DFT results

- tetragonal Fe7Ga [I4/mmm, No. 139]: r2SCAN meta-GGA net magnetic moment μ 2.22 μB per atom
- tetragonal AlCo8 [I4/mmm, No. 139]: r2SCAN meta-GGA mean atomic volume 11.1 Å³/atom
- orthorhombic AsHoSe [Pnma, No. 62]: TASK (remark: 4f levels left out) calculated E_gap 0.00 eV
- CaO3 [Aea2], start: r²SCAN: GW (G0W0@r2SCAN) calculated E_gap 5.99 eV
- V2Sb [I4/mmm], (001) surface: r2SCAN meta-GGA vacuum work function 4.20 eV
- monoclinic NiS4Y5(101) surface [C2/m, No. 12]: r2SCAN meta-GGA (remark: on (101), next to Ni and Y) dissociative chemisorption energy of NH3 with fragments on neighbouring sites at the r²SCAN level -2.12 eV
- monoclinic ordered In1.75Ga0.25O3 [C2/c, No. 15]: an optimally tuned hybrid (PBE-based, with a spin-orbit correction) calculated smallest vertical gap minus fundamental gap at the optimally tuned hybrid level 0.03 eV
- orthorhombic AlFe3Pt4 [Pmmm, No. 47]: r2SCAN meta-GGA shear modulus 82 GPa, elastic modulus 218 GPa
- atokite (Pd3Sn), (111) facet: DFT (PBEsol) vacuum work function 4.78 eV
- rhombohedral Ga2N3Ti5 [R-3m, No. 166], isolated Br solute atom: r2SCAN meta-GGA solution energy of Br on the Ga site 0.98 eV, heat of solution of bromine on the gallium sublattice at the solubility limit 2.75 eV, change in supercell volume on replacing one gallium atom with bromine 0.7 Å3
- cubic GeNi4O8Ti [F-43m, No. 216], neutral nickel-site vacancy (VNi), Ni-rich chemical potentials: r2SCAN+U formation energy 4.96 eV
- TiS3 [P21/m], interstitial Ag: a hydrogen-like model (on r2SCAN+rVV10's band mass) (remark: a hydrogen-like estimate) EC − ED 0.09 eV, deepest defect level measured from the nearest band edge 0.09 eV
- TiNb3N4 [Pm-3m]: r2SCAN meta-GGA bulk modulus B 319 GPa
- Pd4Ge [P-1], interstitial F: r2SCAN meta-GGA interstitial fluorine binding energy 0.50 eV, change in cell volume induced by one extra fluorine atom 18.4 Å3, change in total magnetization of the cell upon insertion of one F atom 0.00 Bohr magnetons
- Sr3Al2O6 [P21/c]: r2SCAN+rVV10 mean atomic volume 16.4 Å³/atom
- monoclinic Hg2S3Zn [Cc, No. 9]: r2SCAN+rVV10 ρ_calc 6.70 g/cm^3, energy relative to competing phases 35 meV per atom, E_coh 2.52 eV per atom
- Aurivillius-phase lead bismuth niobate [Cmc21, No. 36]: r2SCAN meta-GGA net magnetic moment μ 0.00 μB per atom
- rhombohedral AuK3Se2 [R-3c, No. 167]: r2SCAN+rVV10 ρ_calc 3.85 g/cm^3, energy relative to competing phases -48 meV per atom, E_coh 3.09 eV per atom
- hexagonal DyInPt2(0001) surface [P63/mmc, No. 194]: r2SCAN meta-GGA surface formation energy 1.33 J/m2
- ZrRh3Ge2 [P63/mmc]: r2SCAN meta-GGA bulk modulus B 202 GPa
- aragonite-type lanthanum borate: HSE06 hybrid DFT calculated Eg (direct) 6.70 eV, calculated fundamental gap including spin–orbit effects 6.67 eV, ρ_calc 5.31 g/cm^3, energy relative to competing phases -62 meV per atom [measured: LaBO3 (high-temperature monoclinic, P21/m): density 5.06 g/cm³ (directly measured density)]
- orthorhombic LaMg4Ni [Pmma, No. 51]: r2SCAN meta-GGA net magnetic moment μ 0.00 μB per atom
- orthorhombic Be3SiZr2(100) surface [Fmmm, No. 69]: r2SCAN meta-GGA surface formation energy 2.33 J/m2
- tetragonal GaThZn3 [I4mm, No. 107]: r2SCAN meta-GGA ρ_calc 8.91 g/cm^3, energy relative to competing phases -20 meV per atom, E_coh 3.08 eV per atom, DOS at EF 0.30 per eV per atom
- orthorhombic Al3CoY3 [Imm2, No. 44]: r2SCAN meta-GGA formation energy per atom -0.38 eV per atom
- TaSiAs [P4/nmm], (100) surface, slab: large: r2SCAN meta-GGA oxygen adsorption energy calculated with the r²SCAN functional -1.76 eV, fluorine adsorption energy calculated with the r²SCAN functional -2.10 eV, r2SCAN adsorption energy of O relative to that of F 0.34 eV
- tetragonal Ge2Mn [I4/mcm, No. 140]: r2SCAN meta-GGA shear modulus 67 GPa, elastic modulus 160 GPa
- ZrGe3 [Cmcm], (010) surface: r2SCAN meta-GGA hydrogen adsorption energy calculated with the r²SCAN functional -0.28 eV
- tetragonal Tb5TlZn4(111) surface [P4/mmm, No. 123]: r2SCAN meta-GGA surface formation energy 1.13 J/m2
- triclinic Mo4Na6O21U2 [P-1, No. 2]: r2SCAN meta-GGA bulk modulus B 42 GPa
- triclinic BaBe8Cd15O24 [P1, No. 1]: r2SCANh formation energy per atom -1.80 eV per atom
- In4Se5S [C2/m]: HSE06 hybrid DFT calculated E_gap 0.28 eV